Calculated properties

crystal & space group & system & method & remark & result \\
\hline
ScBN2 & Aem2, #39 & on the lattice of GaBN2 & r2SCAN+rVV10 & doubtful & hole mass (harmonic mean over directions) 1.238 m_e \\
RbZn2BO3Cl2 & R32, #155 & - & SCAN & - & hole mass (harmonic mean over directions) 1.971 m_e \\
HfSn2GeO8 & Pm, #6 & - & DFT-PBEsol & - & hole mass (harmonic mean over directions) 2.365 m_e; shear modulus (Hill average) 44.36 GPa; Young's modulus (Hill average) 122.3 GPa; Poisson's ratio (Hill average) 0.379; longitudinal speed of sound in a polycrystal 5.901 km/s \\
CdInGaSe4 & I-4, #82 & -1.5% biaxial strain in the (110) plane & DFT (r2SCAN) & - & hole mass (harmonic mean over directions) 0.336 m_e; energy relative to the unstrained cell 3.259 meV/atom; mean in-plane stress, positive in tension -1.163 GPa \\
NaLiS2 & P63/mmc & +2.25% biaxial strain in the (0001) plane, other dimensions held & DFT (LDA) & - & hole mass (harmonic mean over directions) 0.681 m_e; energy relative to the unstrained cell 4.870 meV/atom; mean in-plane stress, positive in tension 1.915 GPa \\
SnSiO4 & I-4, #82 & - & DFT-PBEsol & doubtful & hole mass (harmonic mean over directions) 4.517 m_e \\
Sn2Ge2SeTe3 & Cm, #8 & -3% uniaxial strain along [001], other dimensions held & revPBE & - & hole mass (harmonic mean over directions) 0.275 m_e \\
LaSi2TaO8 & I-4, #82 & - & RPBE & - & hole mass (harmonic mean over directions) 1.275 m_e \\